Simulation summary

DFT (PBE) gives trigonal InVCSn (No. 156) (under an applied pressure of 1 GPa) a lattice parameter a of 3.449 angstrom, a c-axis length of 7.624 angstrom, a density ρ of 6.269 g/cc, a mean nearest-neighbor separation of 2.153 angstrom, a minimum first-shell distance around Sn of 2.870 angstrom and a maximum first-shell bond length around tin of 2.881 angstrom.
rigid-ion Morse (force field) gives orthorhombic Ba<sub>2</sub>SrZr<sub>3</sub>O<sub>9</sub> (No. 25) (remark: doubtful; without LO-TO splitting) a highest optical phonon frequency at Γ of 880 cm⁻¹.
GLLB-SC gives a sheet of InSe (indium(II) selenide) a calculated band-gap energy of 2.47 eV.
MACE-MPA-0 (machine-learned potential) predicts that trigonal ScCu<sub>2</sub>GaO<sub>4</sub> (No. 164) has a c<sub>44</sub> of 25.57 GPa, a Poisson's ratio (Voigt–Reuss–Hill average) of 0.344, an aggregate compressional wave velocity V<sub>P</sub> of 6.119 km/s, an aggregate shear-wave velocity V<sub>S</sub> of 2.984 km/s and a Debye temperature from elastic constants of 431.0 K.
DFT (PBEsol) gives LuGe2 (Cmmm) a volume of 19.2 Å3/atom.
MACE-MPA-0+D3(BJ) (machine-learned potential) gives KTiHf2O6 (Amm2) a volume of 13.9 Å3/atom.
DFT (PBEsol) predicts that monoclinic Pt<sub>3</sub>NiGe<sub>2</sub>Si<sub>2</sub> (No. 6) (uniaxial strain ε = -2.4% along [001]) has a lattice parameter a of 5.563 angstrom, a unit-cell edge length b of 7.254 angstrom, a c-axis length of 5.847 angstrom, a density ρ of 11.90 g/cc, a mean nearest-neighbor separation of 2.396 angstrom and a minimum first-shell distance around Si of 2.344 angstrom.
SevenNet-l3i5 (machine-learned potential) predicts that CaHfO2F2 (R3m) has a B<sub>0</sub> of 125 GPa.